We ran HSE06+BSE on LuAlO3 [R3m] and found that its reflectivity at 589 nm is 12.43 % and its index of refraction n for 589 nm light is 2.089. As measured, LuAlO3 (Pnma) has a refractive index of 1.94 (298 K, Ce-activated).

When Pb3CdSnS5 [R3m] is calculated with MACE-MPA-0 (machine-learned potential), the arithmetic mean of the Voigt and Reuss shear moduli is 20.09 GPa, the E_VRH is 53.64 GPa, the stiffness matrix element C11 is 74.95 GPa, the stiffness matrix element C12 is 42.43 GPa, the stiffness matrix element C13 is 43.62 GPa and the stiffness matrix element C33 is 77.72 GPa.

When C2H6Hg [P21/c] is calculated with vdW-DF3-opt2, the E_form is -0.02 eV per atom.

We ran DFT-LDA on C11H12FIN4O3 [P1] (at 1 GPa) and found that its electron effective mass m* is 1.84 m₀.

When HgI [I4/mmm] is calculated with DD-r²SCANH, the computed smallest direct gap is 2.885 eV.

We ran MS-PBEl on MoCr3Al2C2 [P3m1] and found that its mean atomic volume is 11.6 Å³/atom.

When MgYCu2 [Fm-3m] is calculated with HISS, the density of states within about 0.2 eV of the Fermi energy is 0.682 states/eV per atom and the average Fermi velocity is 5.623 10⁵ m/s.

When ScZr2Au3Al3 [Amm2] is calculated with r2SCAN meta-GGA, the density of states within about 0.2 eV of the Fermi energy is 0.366 states/eV per atom.

When Nb3SnC [Cmcm] (+3% biaxial strain in the (100) plane) is calculated with r2SCAN meta-GGA, the mean atomic volume is 16.7 Å³/atom.

When Na2LaYTe4 [P2/m] is calculated with SevenNet-0 (machine-learned potential), the E_form is -1.40 eV per atom.

We ran HISS on CrPt4Ni3 [I4/mmm] (-3.6% uniaxial strain along [001]) and found that its computed band-gap energy is 0.00 eV.

We ran r2SCAN meta-GGA on TlPtBiO6 [P312] (-0.8% biaxial strain in the (10-10) plane) and found that its c is 4.626 angstrom, its mass per unit volume is 9.902 g/cm3, its average nearest-neighbor distance is 2.045 angstrom, its shortest Bi–X distance (X in the first shell) is 2.125 angstrom, its d_max from Bi to its first coordination shell is 2.133 angstrom and its out-of-plane strain ε⊥ for the (10-10) orientation is 0.717 %.